Calculated properties

crystal & case & method & remark & result \\
\hline
gaseous In(hfac) & name: (hexafluoroacetylacetonato)indium & G0W0@ωB97X-D3(BJ)//ωB97X-D3(BJ) & not checked against measurements & binding energy of occupied level 20 (counted from the highest, with levels of like energy grouped) 23.8 eV; binding energy of occupied level 21 (counted from the highest, with levels of like energy grouped) 24.5 eV; binding energy of occupied level 22 (counted from the highest, with levels of like energy grouped) 24.8 eV; binding energy of occupied level 23 (counted from the highest, with levels of like energy grouped) 24.9 eV; binding energy of occupied level 24 (counted from the highest, with levels of like energy grouped) 25.6 eV; binding energy of occupied level 25 (counted from the highest, with levels of like energy grouped) 32.6 eV \\
the reaction SiH4* + I* → SiH3* + HI* on Si-terminated TaSi2(10-12) precovered with 6.5 I per nm² & 1.53 nm² cell & RPBE//rev-vdW-DF2 & the barrier may be far too high, as the path may not begin at the reactant's lowest pose; the surface itself rearranges; the search may have missed a lower arrangement of the layer; it binds differently on the clean surface & energy of the transition state less that on the clean surface, both relative to the gas 2.41 eV \\